DFT results

| crystal | space group | system | method | remark | result |
|---|---|---|---|---|---|
| Ti3W2Al11 | P4mm | -2.4% uniaxial strain along [110] | r2SCAN | - | DOS within ~0.4 eV of E$_F$ 0.342 states/eV per atom |
| hexagonal B$_2$InN$_3$ | P-6m2 | - | PBE+D3(BJ) | - | DOS within ~0.4 eV of E$_F$ 0.316 states/eV per atom |
| La2CoIn5Ga5 | I-4m2 | -1% biaxial strain in the (100) plane | PBE | - | DOS within ~0.4 eV of E$_F$ 0.386 states/eV per atom; elastic strain energy 1.065 meV atom⁻¹; mean in-plane stress (negative in compression) -0.746 GPa |
| HfTiV2O8 | Imm2 | +1.6% biaxial strain in the (001) plane, other dimensions held | LDA | - | DOS within ~0.4 eV of E$_F$ 0.374 states/eV per atom; spin polarization around the Fermi energy 70.16 %; maximum site-projected spin moment 0.765 μ_B; elastic strain energy 7.837 meV atom⁻¹; mean in-plane stress (negative in compression) 7.823 GPa |
| tetragonal Br$_2$O$_5$Ru$_2$Sr$_3$ | I4/mmm | - | LDA | - | DOS within ~0.4 eV of E$_F$ 0.623 states/eV per atom |
| orthorhombic N$_2$TaW | Pmm2 | (001) in-plane biaxial strain of -0.75% | PBE | - | DOS within ~0.4 eV of E$_F$ 0.398 states/eV per atom; elastic strain energy 3.005 meV atom⁻¹; mean in-plane stress (negative in compression) -6.000 GPa |
| TaNbMo2Co8 | P3m1 | - | r2SCAN | - | DOS within ~0.4 eV of E$_F$ 1.115 states/eV per atom; spin polarization around the Fermi energy -27.93 %; maximum site-projected spin moment 1.866 μ_B |
| monoclinic Ge$_7$Ir$_7$PtSi | Cm | using the PtNi$_7$Ge$_7$Si cell parameters | r2SCAN | - | DOS within ~0.4 eV of E$_F$ 0.361 states/eV per atom |
| hexagonal rhenium sulfide selenide | P-6m2 | using the WSeS cell parameters | PBE+D3(BJ) | - | DOS within ~0.4 eV of E$_F$ 0.776 states/eV per atom; spin polarization around the Fermi energy 6.33 %; maximum site-projected spin moment 0.449 μ_B |
| trigonal ordered Sn$_{1.5}$Ge$_{0.5}$C | P3m1 | at 4 GPa | PBE | - | DOS within ~0.4 eV of E$_F$ 0.183 states/eV per atom |
| PdCu5Sn6 | P-3m1 | - | AM05 | - | DOS within ~0.4 eV of E$_F$ 0.330 states/eV per atom |
| orthorhombic Si$_8$Ti$_3$V | Amm2 | (001) in-plane biaxial strain of -2.4% | RPBE | - | DOS within ~0.4 eV of E$_F$ 0.370 states/eV per atom |
| Ti3Mo3Co7 | R3m | +1.5% biaxial strain in the (11-20) plane, other dimensions held | PBEsol | - | DOS within ~0.4 eV of E$_F$ 1.411 states/eV per atom; elastic strain energy 9.529 meV atom⁻¹; mean in-plane stress (negative in compression) 7.868 GPa |
| monoclinic ordered Zr$_{0.125}$Ti$_{0.875}$N | C2/m | (001) in-plane biaxial strain of +0.5% | PBEsol | - | DOS within ~0.4 eV of E$_F$ 0.398 states/eV per atom; elastic strain energy 0.747 meV atom⁻¹; mean in-plane stress (negative in compression) 2.811 GPa |
| tetragonal O$_4$TaW | P-42$_1$m | uniaxial strain ε = -3% along [100] | PBE | - | DOS within ~0.4 eV of E$_F$ 0.360 states/eV per atom |
| tetragonal Ba$_2$CaO$_9$Ta$_3$ | P4/mmm | - | PW91 | doubtful | DOS within ~0.4 eV of E$_F$ 0.227 states/eV per atom |
| TaNb2N3 | Pmn21 | +1.6% biaxial strain in the (001) plane | PBE | - | DOS within ~0.4 eV of E$_F$ 0.098 states/eV per atom; elastic strain energy 11.98 meV atom⁻¹; mean in-plane stress (negative in compression) 10.91 GPa |
| SnMo3SeTe7 | P3m1 | - | MS2 | - | DOS within ~0.4 eV of E$_F$ 0.260 states/eV per atom |
| orthorhombic Al$_2$TaTi | Amm2 | - | SCAN | - | DOS within ~0.4 eV of E$_F$ 0.577 states/eV per atom |
| hexagonal MoNi$_2$ | P6$_3$/mmc | - | LAK | - | DOS within ~0.4 eV of E$_F$ 1.328 states/eV per atom |
| orthorhombic NbO$_8$V$_3$ | Immm | - | PBEsol | - | DOS within ~0.4 eV of E$_F$ 0.459 states/eV per atom; spin polarization around the Fermi energy 81.78 %; maximum site-projected spin moment 1.332 μ_B |
| monoclinic Hf$_2$N$_6$TiZr$_3$ | Cm | (001) in-plane biaxial strain of +1.5% | PBEsol | - | DOS within ~0.4 eV of E$_F$ 0.356 states/eV per atom; elastic strain energy 8.386 meV atom⁻¹; mean in-plane stress (negative in compression) 7.908 GPa |
| trigonal AsClTa | P-3m1 | - | PBE+D3(BJ) | - | DOS within ~0.4 eV of E$_F$ 0.439 states/eV per atom; configurational energy relative to the ordered P-6m2 structure containing 33% unlike pairs -14.88 meV atom⁻¹ |
| monoclinic ReV$_4$W$_3$Zr$_4$ | C2/m | uniaxial strain ε = +1% along [100] | PBE | doubtful | DOS within ~0.4 eV of E$_F$ 0.966 states/eV per atom |